Simulation summary

Calculations on a Mo$_{Si}$ center in cobalt disilicide (CoSi$_{2}$) in Fm$\bar{3}$m with DFT-r2SCAN (remark: not checked against measurements) yield a ΔE$_{f}$ relative to the most stable Mo site (Co-rich limit set by E$_{f}$ = 0 for a native defect) of 0.08 eV, a ΔE$_{f}$ relative to the most stable Mo site (Si-rich limit set by E$_{f}$ = 0 for a native defect) of 0.55 eV and a formation energy relative to the most stable Mo site, at the midpoint of the chemical potential range of 0.32 eV.

Calculations on a Mo$_{Al}$ center in nickel monoaluminide (NiAl) in Pm$\bar{3}$m with DFT-r2SCAN (remark: not checked against measurements) yield a ΔE$_{f}$ relative to the most stable Mo site (Ni-rich limit set by E$_{f}$ = 0 for a native defect) of 0.00 eV, a ΔE$_{f}$ relative to the most stable Mo site (Al-rich limit set by E$_{f}$ = 0 for a native defect) of 1.25 eV and a formation energy relative to the most stable Mo site, at the midpoint of the chemical potential range of 0.23 eV.

With DFT-PBEsol, we obtain for a Mo$_{Al}$ center in scandium trialuminide (Al$_{3}$Sc) in Pm$\bar{3}$m (remark: not checked against measurements) a ΔE$_{f}$ relative to the most stable Mo site (Al-rich limit set by E$_{f}$ = 0 for a native defect) of 1.76 eV, a ΔE$_{f}$ relative to the most stable Mo site (Sc-rich limit set by E$_{f}$ = 0 for a native defect) of 0.00 eV and a formation energy relative to the most stable Mo site, at the midpoint of the chemical potential range of 0.07 eV.

Calculations on a Mo$_{Cu}$ center in copper dialuminide (CuAl$_{2}$) in I4/mcm with DFT-r2SCAN (remark: not checked against measurements) yield a ΔE$_{f}$ relative to the most stable Mo site (Cu-rich limit set by E$_{f}$ = 0 for a native defect) of 1.14 eV, a ΔE$_{f}$ relative to the most stable Mo site (Al-rich limit set by E$_{f}$ = 0 for a native defect) of 0.00 eV and a formation energy relative to the most stable Mo site, at the midpoint of the chemical potential range of 0.47 eV.